DFT results

Within r2SCAN, the (010) surface of NaCuZr2F11 in P-1 (ending in half a plane of CuF2 over F) is found to have a vertical relaxation of surface copper (negative towards the centre of the slab) of -0.95 Å.
The (001) facet of stannite Cu2CdSnSe4 (top layer half a layer of Cu, then 2 Se) was studied in r2SCAN, where its vertical relaxation of surface copper (negative towards the centre of the slab) equals -1.20 Å.
The (011) surface of Sr3Al2Ge2 in Immm (ending in half a plane of Sr over Sr and Ge) was studied in r2SCAN, where its vertical relaxation of surface strontium (negative towards the centre of the slab) equals -0.18 Å.
Within r2SCAN, the (100) facet of pyrite-type ZnS2 (top layer S, then Zn) is found to have a vertical relaxation of surface sulfur (negative towards the centre of the slab) of 0.09 Å.
Within r2SCAN, the (01-12) surface of Sr3GaRhO6 in R-3c (ending in half a plane of SrGa over O) is found to have a vertical relaxation of surface strontium (negative towards the centre of the slab) of -0.04 Å and a vertical relaxation of surface gallium (negative towards the centre of the slab) of -0.11 Å.
The (001) facet of ScHfSb in P4/nmm (top layer Sc, then Sb) was studied in r2SCAN, where its vertical relaxation of surface scandium (negative towards the centre of the slab) equals -0.24 Å.
The (010) facet of Co3Cr4(PO4)6 in P-1 (top layer O (out of CrO3), then CrO2 (out of CrO3) and P) was studied in r2SCAN+U, where its vertical relaxation of surface oxygen (negative towards the centre of the slab) equals -0.16 Å.
The (110) surface of CaNiGe2 in Cmcm (ending in Ca over Ge) was studied in r2SCAN, where its vertical relaxation of surface calcium (negative towards the centre of the slab) equals -0.22 Å.
Within r2SCAN, the (20-1) facet of monoclinic NiP2 (top layer P, then Ni) is found to have a vertical relaxation of surface phosphorus (negative towards the centre of the slab) of 0.04 Å.
Within r2SCAN, the (010) facet of Fe2AlB2 MAB phase (top layer half a layer of Al, then Fe) is found to have a vertical relaxation of surface aluminum (negative towards the centre of the slab) of -0.04 Å.
The (112) facet of Fe6AlSi in P4/mmm (top layer Fe6AlSi, then Fe6AlSi) was studied in r2SCAN, where its vertical relaxation of surface aluminum (negative towards the centre of the slab) equals 0.24 Å and its vertical relaxation of surface silicon (negative towards the centre of the slab) equals 0.12 Å.
The (110) facet of Al2CS in I-42d (top layer Al, then CS) was studied in r2SCAN, where its vertical relaxation of surface aluminum (negative towards the centre of the slab) equals -0.40 Å.
Within r2SCAN, the (100) facet of HfZrO in P21/c (top layer Hf, then O) is found to have a vertical relaxation of surface hafnium (negative towards the centre of the slab) of -0.23 Å.
The (100) surface of YbMo2Al4 in I4/mmm (ending in 2 Al over YbMo2) was studied in r2SCAN, where its vertical relaxation of surface aluminum (negative towards the centre of the slab) equals -0.01 Å.
The (110) facet of SrZnTeO5 in C2/c (top layer SrO, then Zn) was studied in r2SCAN, where its vertical relaxation of surface strontium (negative towards the centre of the slab) equals -0.11 Å and its vertical relaxation of surface oxygen (negative towards the centre of the slab) equals -0.04 Å.
The (100) facet of cubic double perovskite NaBa2OsO6 (top layer half a layer of Ba, then O) was studied in r2SCAN, where its vertical relaxation of surface barium (negative towards the centre of the slab) equals -0.46 Å.